DFT results

shcherbinaite (divanadium pentoxide), (0 1 0) surface, film thickness 11.6 Å by DFT-PBEsol -> electron affinity 5.44 eV; vs measured: V2O5 (Pmmn): electron affinity = 6.46 eV
Al1 Ga2 In2 P5(11$\bar{2}$0) slab [R3m, #160], film thickness 8.0 Å by DFT-PBE -> electron affinity 4.00 eV
w-aluminium nitride(10$\bar{1}$0) slab, film thickness 8.1 Å by DFT-r2SCAN -> electron affinity 2.72 eV; vs measured: AlN (wurtzite, P63mc): electron affinity = 1.9 eV (298 K)
Ga4 Se3 Te1 [P2/m, #10], 2D sheet, 1-layer-thick film by PBE+D3(BJ) (remark: doubtful) -> electron affinity 3.79 eV
α-plumbous oxide [P4/nmm, #129], 2D sheet, 1-layer-thick film by RPBE -> electron affinity 1.49 eV
zirconium titanate (ZrTiO$_4$) [Pmc2$_1$, #26], (1 1 0) surface, film thickness 7.1 Å by DFT-PBEsol -> electron affinity 4.00 eV
Se1 Te1 W1 [C2/m, #12], 2D sheet, 2L by HSE06@PBE -> electron affinity 3.34 eV
Ag1 Cl2 Cu1(11$\bar{2}$0) slab [P3m1, #156], film thickness 3.9 Å by DFT-PBE -> electron affinity 3.71 eV